formula; symmetry; method; result
Ga2 Ho1 Ni1; Cmcm; r2SCAN; "Ni–Ga nearest-neighbor distance 2.47 Å; Ho–Ni nearest-neighbor distance 2.81 Å"
Bi1 Er1 O9 W2; Pnma; r2SCAN; "W–O nearest-neighbor distance 1.77 Å; Er–O nearest-neighbor distance 2.22 Å; Bi–O nearest-neighbor distance 2.23 Å"
Ba3 Ga2 In1 O8; C2/m; r2SCAN; "Ga–O nearest-neighbor distance 1.83 Å; In–O nearest-neighbor distance 2.14 Å; Ba–O nearest-neighbor distance 2.55 Å"
Sn4 Ti5; P6_3/mcm; r2SCAN; "Ti–Sn nearest-neighbor distance 2.75 Å; first-neighbor distance r(Ti–Ti) 2.84 Å"
Ag1 Cu1 Se4 Tl2; I-4; r2SCAN+rVV10; "Cu–Se nearest-neighbor distance 2.39 Å; Ag–Se nearest-neighbor distance 2.62 Å; Tl–Se nearest-neighbor distance 2.69 Å"
Sn2TeSe; R3m; r2SCAN+rVV10; "Sn–Se nearest-neighbor distance 2.84 Å; Sn–Te nearest-neighbor distance 2.96 Å"
Rb2TeS3; P21/c; r2SCAN+rVV10; "Te–S nearest-neighbor distance 2.35 Å; Rb–S nearest-neighbor distance 3.27 Å"
Ag1 Br5; P2_1/m; r2SCAN+rVV10; "first-neighbor distance r(Br–Br) 2.32 Å; Ag–Br nearest-neighbor distance 2.55 Å"
Na4CdZnSi4O12; C2; r2SCAN; "Si–O nearest-neighbor distance 1.60 Å; Zn–O nearest-neighbor distance 1.94 Å; Cd–O nearest-neighbor distance 2.16 Å; Na–O nearest-neighbor distance 2.26 Å"
YMgRh; P-62m; r2SCAN; "Mg–Rh nearest-neighbor distance 2.68 Å; Y–Rh nearest-neighbor distance 2.98 Å"
As1 Ba3 Sb1; P2_1/c; r2SCAN+rVV10; "Ba–As nearest-neighbor distance 3.18 Å; Ba–Sb nearest-neighbor distance 3.48 Å"
Al1 Cd1 F6 Tl1; Imma; r2SCAN; "Al–F nearest-neighbor distance 1.80 Å; Cd–F nearest-neighbor distance 2.17 Å; Tl–F nearest-neighbor distance 2.83 Å"
ScMgHf2; P4mm; r2SCAN; "first-neighbor distance r(Hf–Hf) 3.09 Å; first-neighbor distance r(Mg–Mg) 3.17 Å; first-neighbor distance r(Sc–Sc) 3.17 Å"
Ag7 F12 Mn1; P-1; r2SCAN+U; "Mn–F nearest-neighbor distance 1.81 Å; Ag–F nearest-neighbor distance 2.14 Å"
Co2 In1 Ti1; Fm-3m; r2SCAN; "Co–In nearest-neighbor distance 2.63 Å; Co–Ti nearest-neighbor distance 2.63 Å"
Na2CoAuO4; Amm2; r2SCAN+U; "Co–O nearest-neighbor distance 1.83 Å; Au–O nearest-neighbor distance 1.99 Å; Na–O nearest-neighbor distance 2.30 Å"